Calculated properties

Calculations on Li_Ga at the perfect basal screw dislocation in GaN (P63mc, hexagonal) (Burgers vector 1/3⟨11-20⟩, line along ⟨11-20⟩, core structure: shuffle set, in the middle of a six-membered ring, one defect per 12.7 Å of line) with r2SCAN yield a nearest-neighbor distance of Li at the dislocation core, charge state -2 of 1.95 Å, a Löwdin charge on Li at the dislocation core in charge state -2 of 0.80 e, a separation between the most favourable binding site and the centre of the dislocation core in charge state -2 of 2.0 Å and a Voronoi excess volume, before segregation, of its most favourable core site at charge -2 of 0.2 %.